{"compound": "wurtzite AlN", "system": "gallium-magnesium pair (Ga_Al–Mg_Al), charge -1, atom: N with 2 Al at 1.83 Å, 1 Ga at 1.91 Å and 1 Mg at 2.01 Å, 1.9 Å from the defect", "method": "r2SCAN ΔSCF", "remark": "such values missed their lab check", "N 1s core-electron binding energy shift (ΔCEBE) relative to the pristine lattice [eV]": -1.09, "N 1s BE shift due to initial-state effects, relative to the perfect lattice [eV]": -0.96, "ΔEB(N 1s) due to final-state effects (vs. the pristine host) [eV]": -0.13}